{"compound": "Hf₂TcGa₂(201) surface", "space_group": "P4/mbm, No. 127", "method": "r2SCAN meta-GGA", "workfunction [eV]": 4.51}
{"compound": "AgCu₂AsS₄", "space_group": "Pmn2₁, No. 31", "method": "an optimally tuned hybrid (PBE-based)", "tuned fraction of short-range exact exchange [%]": 24.9, "Wannier spread Ω of the orbital used for tuning [Å²]": 0.63}
{"compound": "Ag3BiTe4", "space_group": "C2/m", "system": "(11-1) surface", "method": "r2SCAN+rVV10", "remark": "perhaps lowered by a distortion", "E_surf [J/m2]": 0.38}
{"compound": "LuSi₂ (lutetium disilicide)", "space_group": "I4/mmm, No. 139", "method": "r2SCAN meta-GGA", "computed band gap Eg [eV]": 0.00}
{"compound": "Sc₂Ti₂N₃(11-3) surface", "space_group": "C2/m, No. 12", "method": "r2SCAN meta-GGA", "E_surf [J/m2]": 1.46}
{"compound": "Zr₄N(010) surface", "space_group": "Cmce, No. 64", "method": "DFT (PBEsol)", "E_surf [J/m2]": 1.73}
{"compound": "PbZrO4", "space_group": "I41/a", "method": "r2SCAN+rVV10", "formation energy per atom [eV per atom]": -2.38}
{"compound": "ScIrAl(102) surface", "space_group": "Pnma, No. 62", "method": "r2SCAN meta-GGA", "E_surf [J/m2]": 1.76}
{"compound": "Bi₂In₂Se₅", "space_group": "P-3m1, No. 164", "method": "r2SCAN+rVV10", "formation energy per atom [eV per atom]": -0.53}
{"compound": "LaV₃O₉", "space_group": "P2₁/m, No. 11", "system": "substitutional tungsten on the vanadium site", "method": "the study of a defect (r2SCAN, along one configuration coordinate)", "full width at half-maximum (FWHM) of the defect-related PL band at 300 K [eV]": 0.63, "HR factor of the defect": 9.0}
{"compound": "LaZrPt", "space_group": "Pnma", "method": "r2SCAN meta-GGA", "volume [Å³/atom]": 24.8}
{"compound": "CaLu₂O₄", "space_group": "Pnma, No. 62", "system": "interstitial chlorine", "method": "r2SCAN meta-GGA", "remark": "with one O atom pushed out of its site", "lattice volume expansion due to a single chlorine interstitial [Å³]": 23.8}
{"compound": "Ga₇Ru(BF₄)₈", "space_group": "P1, No. 1", "method": "r2SCAN0", "remark": "the magnetic order is undecided", "net magnetic moment μ [μB per atom]": 0.06}
{"compound": "La2SnTe", "space_group": "C2/c", "method": "r2SCAN+rVV10", "B0 [GPa]": 52}
{"compound": "La2Te", "space_group": "I4/mmm", "system": "(001) surface", "method": "BEEF-vdW, on RPBE's structures", "ΔE_ads of H* (DFT, BEEF-vdW) [eV]": -0.35, "ΔE_ads of S* (DFT, BEEF-vdW) [eV]": -2.56, "E_ads(H) − E_ads(S) (BEEF-vdW) [eV]": 2.21}
{"compound": "LaZnPO", "space_group": "P4/nmm, No. 129", "method": "HSE06 hybrid DFT", "formation energy per atom [eV per atom]": -2.01}